Calculated properties

compound	space group	theory	remark	result
LiAuO2	C2/m	r²SCAN+rVV10	-	ΔEf -1.0 eV per atom
arsenic-doped CdTe containing 25 mol% ZnTe, with a dopant concentration of 10^17.4 cm⁻³, grown at 420 °C and anion share 0.2	-	r²SCAN	an upper limit	log₁₀(compensating charge density/cm⁻³) 12